{"compound": "the reaction 2 Ru(dmbd)(CO)3(g) + 3 SiH3CH3(g) → Ru2Si3(s) + 15/2 C2H2(g) + 6 CO(g) + 23/2 H2(g)", "system": "dmbd: 2,3-dimethylbutadiene", "method": "rev-vdW-DF2", "remark": "this method missed its lab check, putting depositions too far uphill", "electronic reaction energy [eV]": 23.55, "reaction free energy with each gas at 1 bar (200 °C) [eV]": 8.14, "reaction free energy with each gas at 1 bar (300 °C) [eV]": 5.45, "reaction free energy with each gas at 1 bar (400 °C) [eV]": 2.74}